First-principles data

- Ir3In (space group Pm-3m): PBEsol mean density of states in a window of roughly ±0.4 eV centred on EF 0.989 states/eV per atom
- HfTiN2 (space group #123), Nb_Hf, 1 in 8: WC mean density of states in a window of roughly ±0.4 eV centred on EF 0.385 states/eV per atom